Computed values

| compound | symmetry | case | functional | remark | formation energy [eV] |
|---|---|---|---|---|---|
| GeSi3O8 | Cmmm | neutral Vac_Si defect (site 1 of 2), 24-atom cell, from the pure elements | PET-OMat-S (machine-learned potential) | - | 13.7 |
| V2TaMoC4 | C2/m | neutral Va_Mo defect, 32-atom cell, from the pure elements | DFT (PBEsol) | - | 3.2 |
| BaPbSSe | R3m | neutral Pb interstitial, 28-atom cell, from the pure elements | LAK | doubtful: it includes the strain energy of another functional's geometry | 3.0 |
| SnGeO4 | Pmn21 | neutral Sn vacancy, 24-atom cell, from the pure elements | PET-OMat-S (machine-learned potential) | - | 10.8 |
| GaAlAs2 | Pmc2_1 | neutral Al_Ga defect, 32-atom cell, from the pure elements | DFT (PBE) | - | -0.3 |
| SnSiC2 | P3m1 | neutral H_i defect, 32-atom cell, from the pure elements | DFT (PBEsol) | - | 2.0 |
| Hg3Zn3Se3Te2S | P31m | neutral Hg_i defect, 36-atom cell, from the pure elements | r2SCAN meta-GGA | - | 1.8 |
| Ti2Ag | I4/mmm | neutral N interstitial, under +2% of biaxial strain in the (001) plane, 27-atom cell, Ti-rich | DFT (PBEsol) | - | -2.7 |
| Nb2GaC MAX phase | P6_3/mmc | neutral Ga_Nb defect, 32-atom cell, from the pure elements | MACE-MPA-0 (machine-learned potential) | - | 2.7 |
| Al2AsP | P-4m2 | neutral Vac_As defect, 32-atom cell, from the pure elements | MACE-MPA-0 (machine-learned potential) | - | 3.3 |
| Ga2NAs | P3m1 | neutral As_i defect, 32-atom cell, from the pure elements | r2SCAN meta-GGA | doubtful: it includes the strain energy of another functional's geometry | 2.8 |
| LaScAl2O6 | Imm2 | neutral Sc-on-La antisite, 40-atom cell, from the pure elements | DFT-LDA | doubtful: it includes the strain energy of another functional's geometry | 1.0 |
| MgZnSn2O6 | R3 | neutral H_i defect, 40-atom cell, from the pure elements | DFT (PBEsol) | - | 1.1 |
| WGe2SiO8 | Cmm2 | neutral Vac_O defect (site 2 of 4), 24-atom cell, from the pure elements | DFT (PBEsol) | - | 4.3 |
| As2S3 | C2/m | neutral Vac_As defect (6-fold site), 30-atom cell, As-rich | LAK | doubtful: it includes the strain energy of another functional's geometry | 1.2 |
| B6P | R-3m | neutral Vac_B defect (next to 6 B), 28-atom cell, P-rich | r2SCAN meta-GGA | doubtful: it includes the strain energy of another functional's geometry | 4.7 |
| Ga3AlP4 | Amm2 | neutral Al_i defect, 32-atom cell, from the pure elements | PET-OMat-S (machine-learned potential) | - | 2.7 |
| TaWSe4 | P-6m2 | neutral Vac_Ta defect, 24-atom cell, from the pure elements | PET-OMAD-S (machine-learned potential) | doubtful: it includes the strain energy of another functional's geometry | 4.3 |
| Rb2Bi3 | Fmmm | neutral Rb vacancy (10-fold site), 30-atom cell, Bi-rich | DFT (PBE) | - | 0.9 |
| YScAlN3 | P3m1 | neutral Al-on-Y antisite, 24-atom cell, from the pure elements | DFT (PBE) | - | 1.4 |
| rock-salt AlAs | - | neutral Vac_Al defect, 54-atom cell, Al-rich | LAK | doubtful: it includes the strain energy of another functional's geometry | 0.9 |
| MgZn2O3 | R3 | neutral Vac_Mg defect (site 1 of 2), 24-atom cell, from the pure elements | r2SCAN+D3(BJ) | doubtful: it includes the strain energy of another functional's geometry | 9.0 |
| NbSSe | P3m1 | neutral S vacancy (site 2 of 4), 36-atom cell, from the pure elements | r2SCAN meta-GGA | doubtful: it includes the strain energy of another functional's geometry | 2.6 |
| TiNbB4 | P6/mmm | neutral Vac_Nb defect, 24-atom cell, from the pure elements | r2SCAN meta-GGA | - | 3.0 |
| α-CaF2 | - | neutral F_i defect, 24-atom cell, Ca-rich | PET-OMat-S+D3(BJ) (machine-learned potential) | - | 6.7 |
| Li2PtH4 | I4/mmm | neutral Li vacancy, 28-atom cell, from the pure elements | DFT (PBEsol) | doubtful | 3.8 |
| Mg2ZnO3 | P-3m1 | neutral Vac_O defect (next to 3 Mg and 3 Zn), 24-atom cell, from the pure elements | SevenNet-0 (machine-learned potential) | - | 5.7 |
| WSiC2 | P63mc | neutral W vacancy, 32-atom cell, from the pure elements | SevenNet-l3i5 (machine-learned potential) | - | 2.6 |
| SnGeSi | P3m1 | neutral Si_Sn defect (next to 1 Ge and 3 Si), 24-atom cell, from the pure elements | DFT-LDA | doubtful: it includes the strain energy of another functional's geometry | 0.0 |
| MgAg2 | Cmcm | neutral Ag-on-Mg antisite, 36-atom cell, Mg-rich | PET-OMat-S (machine-learned potential) | - | 0.8 |
| SnGe5Si2 | R3m | neutral Vac_Ge defect (site 2 of 5), 32-atom cell, from the pure elements | DFT (PBE) | - | 2.2 |
| MoRu | P-6m2 | neutral Vac_Mo defect, under +1.6% of biaxial strain in the (0001) plane, 36-atom cell, Mo-rich | MACE-MPA-0 (machine-learned potential) | - | 2.0 |